Simulation summary

With r²SCAN, we obtain for orthorhombic InZr₆Hf (space group Amm2, #38) (uniaxial strain ε = -0.8% along [001]) a longest distance from Zr to its first shell of neighbours of 3.284 Å and a mean transverse strain of 0.260 %.